Simulation summary

When a neutral O interstitial in CsAgZrF6 (P312) (27-atom cell) is calculated with DFT (r2SCAN), the net spin moment of the cell is 2 μB and the largest spin moment on one atom is 1.024 μB.
When neutral antisite Sn on the Te sublattice (site 1 of 3) in Pb5SnSe3Te3 (Cm) (36-atom cell) is calculated with DFT (PBEsol) (remark: doubtful), the net spin moment of the cell is 0.097 μB and the largest spin moment on one atom is 0.018 μB.
When a Zn-on-Al substitution in zinc blende AlN (1 in 27) is calculated with GAM, the net spin moment of the cell is 1 μB and the largest spin moment on one atom is 0.127 μB.
When Pt substituting for Sb in Sb2Se2Te (R-3m) (1 in 26) is calculated with DFT (PBEsol) (remark: doubtful), the net spin moment of the cell is 0.480 μB and the largest spin moment on one atom is 0.094 μB.
We ran DFT (LDA) on Mg7BiTe8 (P-4m2) (far pair) (remark: doubtful: the moment doesn't fit the electron count, so bands are partly filled on this k-mesh) and found that its net spin moment of the cell is 1.556 μB and its largest spin moment on one atom is 0.205 μB.
We ran hybrid DFT (HSE06) on a neutral Ba vacancy in Ba2CaFeO6 (Fm-3m) (30-atom cell) and found that its net spin moment of the cell is 14 μB and its largest spin moment on one atom is 2.670 μB.
When F substituting for O in Ba2TiSnO6 (Fm-3m) (1 in 24) is calculated with DFT (r2SCAN), the net spin moment of the cell is 1 μB and the largest spin moment on one atom is 0.393 μB.
We ran DFT (PBEsol) on a Cd-on-Mo substitution (site 2 of 2) in Zn3Mo2O9 (P21/m) (1 in 4) and found that its net spin moment of the cell is 4 μB and its largest spin moment on one atom is 0.816 μB.
When an Al-on-Pt substitution in BaPt (P63/mmc) (6.25% Al) is calculated with DFT (PBEsol) (remark: doubtful), the net spin moment of the cell is 0.472 μB and the largest spin moment on one atom is 0.006 μB.
When a neutral H vacancy (10-fold site) in a sheet of LuH2Br (32-atom cell) is calculated with DFT (PBEsol) (remark: doubtful: the moment doesn't fit the electron count, so bands are partly filled on this k-mesh), the net spin moment of the cell is 0.778 μB and the largest spin moment on one atom is 0.033 μB.
We ran DFT (PBEsol) on a neutral Sc vacancy (site 1 of 2) in ordered YSc2.5In0.5N4 (P4/mmm) (32-atom cell) (remark: doubtful: the moment doesn't fit the electron count, so bands are partly filled on this k-mesh) and found that its net spin moment of the cell is 0.773 μB and its largest spin moment on one atom is 0.103 μB.
When neutral antisite I on the Mg sublattice in Li2MgI4 (Cmmm) (42-atom cell) is calculated with DFT (PBEsol), the net spin moment of the cell is 3 μB and the largest spin moment on one atom is 1.080 μB.